Calculations on Ti3ZrN4 [Pmmm, orthorhombic] with GFN1-xTB (tight binding) yield a volume of 9.4 Å³/atom. Calculations on RhW4 [I4/m, tetragonal] with r2SCAN+SOC yield a volume of 15.6 Å³/atom.